Computed values

At the PBE level, a (10-10)-oriented MnNiTe2 surface (space group P-3m1) (13.9 Å thick film) shows a magnetization M of 0.8 Bohr magnetons per atom.
At the PBEsol level, SrRuO3 (space group I4/mcm) shows a magnetization M of 0.3 Bohr magnetons per atom. When SrRuO3 (orthorhombic) is measured, the saturation moment per atom is 0.28 μB (low temperature).
At the r2SCAN level, the (110) surface of Ru2FePb (space group Fm-3m) (4.4 Å film) shows a magnetization M of 1.5 Bohr magnetons per atom.
According to PBEsol, Na2CuO2 (space group Immm) has a magnetization M of 0.1 Bohr magnetons per atom.
At the MS2 level, a two-dimensional crystal of CrSBr (space group Pmmn) (2L) shows a magnetization M of 1.0 Bohr magnetons per atom.
According to PBEsol, a (0001)-oriented Mn3Ge surface (space group P63/mmc) (8.2 Å thick film) has a magnetization M of 0.7 Bohr magnetons per atom.
According to PBE, a (001) slab of PtNi2 (≈12-Å-thick layer, film plane {110} in the underlying cubic frame, outermost Ni exchanged for Pd) has a magnetization M of 0.5 Bohr magnetons per atom.
At the LAK level, GdAl2GaO6 (space group Cm) shows a magnetization M of 0.7 Bohr magnetons per atom.
According to PBEsol, a (111)-oriented bcc Fe surface (9.7 Å thick film) has a magnetization M of 2.3 Bohr magnetons per atom.
According to r2SCAN, PdNi5 (space group P2/m) has a magnetization M of 0.7 Bohr magnetons per atom.
According to PBEsol, a (110)-oriented Fe3MnPtNi surface (space group P4mm) (5.4 Å thick film) has a magnetization M of 2.2 Bohr magnetons per atom.
According to WC, Al2MnCu (space group P4/mmm) has a magnetization M of 0.5 Bohr magnetons per atom.